* PdRh3Co6 (Amm2): BEEF-vdW (remark: doubtful: it includes the strain energy of another functional's geometry) enthalpy of mixing ΔH_mix from the I4/mmm end members Rh2Co3 and Pd2Co3 19.63 meV/atom